an O vacancy with added H near the interface of amorphous SiO2 on amorphous InGaZnO4 (2.2 Å into the amorphous InGaZnO4 from interface 2) was studied in HSE06 hybrid DFT (remark: one site in one model; includes a wider rearrangement of the stack; an unsure charge correction; a lower structure may be missing; the passivant doesn't stay bonded at the defect; binding against interstitial H probably comes from the glass's unlike sites, not an attraction; not checked against measurements), where its binding energy (positive if bound) relative to interstitial H 6.0 Å into the amorphous InGaZnO4 (Fermi level at mid-gap of amorphous InGaZnO4) equals 0.51 eV.